First-principles data

Compound	Space group	Theory	Result
rhombohedral CaGe3Br8	#166	r²SCAN+rVV10	electron effective mass in the ab plane 0.35 m_0; electron effective mass me* along the c direction 2.5 m_0
SrV13O18	P1	r²SCAN+U	electron effective mass me* along the c direction 5.4 m_0